Task: estimate the r2SCAN, static, by perturbation theory result for Sm3WO6(BO3) (P63, #173).
Answer: static SHG d_max (parallel polarizations) 1.15 pm/V and powder-averaged static SHG coefficient 0.52 pm/V

Task: estimate the r2SCAN with spin-orbit coupling result for Sr2Zn5Si3 (P4mm, #99).
Answer: r2SCAN+SOC band gap 0.00 eV

Task: estimate the DFT (r2SCAN) result for DyFe4B (P6/mmm, #191) (remark: 4f moments left out).
Answer: highest magnetic moment on any atom 2.79 Bohr magnetons, magnetization 1.25 T, abs(P(E_F)) 10 % and energy advantage of parallel spin alignment over the best alternative arrangement 26 meV per magnetic atom

Q: What does hybrid DFT (HSE06) give for Hg2P3Cl (C2/c)?
A: The calculated band gap E_g is 1.74 eV.

Task: estimate the DFT (r2SCAN) result for the LiRu2Si (311) surface (Fm-3m, #225).
Answer: E_vac − E_F 3.44 eV

Task: estimate the linear response in PBEsol result for rock salt DySe.
Answer: total EPC strength 0.75

Q: What does a calculation of effective masses (r2SCAN on HSE06's structure, without spin-orbit coupling) give for Na4SiO4 (P-1, #2)?
A: The splitting between the spin-up and spin-down conduction band minima is 0.00 eV, the vertical energy gap from the conduction band edge to the next band up is 1.99 eV, the smallest energy separation to the next band among states near the valence band maximum is 0.00 eV, the hole effective mass in the lightest direction is 16.60 mₑ, the maximum eigenvalue of the hole effective-mass tensor is 29.62 mₑ and the absolute VBM offset between spin channels is 0.00 eV.

Q: What does r2SCAN, quasi-harmonic to first order give for CrMnSi2 (P21, #4)?
A: The α_V/3 at 300 K (r2SCAN) is 8.7 ppm/K, the mean linear CTE (300–1000 K, r2SCAN) is 9.77 ppm/K, the thermodynamic Gruneisen parameter γ_th at T = 300 K from the r2SCAN meta-GGA is 1.62 and the constant-volume thermal pressure coefficient at 300 K from the r2SCAN functional is 4.82 MPa/K.

Q: What does DFT (r2SCAN) give for Ga2Si2O7 (P21/c, #14) (remark: the crystal is unstable)?
A: The energy liberated by reaction with solid H2O is 0.57 eV per molecule.

Q: What does r2SCAN+D4, for the best-conducting or the mean polarisation give for NbSe5 (Cmcm, #63) (remark: above a zero of ε1 at 2.26 eV that is too damped to count)?
A: The energy of the first plasmon for the polarisation of highest conductivity or averaged over polarisations is 7.58 eV.

Q: What does DFT (r2SCAN) give for the ScB3O6 (111) surface (C2, #5)?
A: The surface energy σ is 0.58 J/m².

Q: What does MPB, on r2SCAN with the gap of HSE06 give for FeSi-type RuSi (P213) (remark: the shortest wavelength that was tried)?
A: The short-wavelength limit of anomalous group-velocity dispersion in a waveguide is 1850 nm.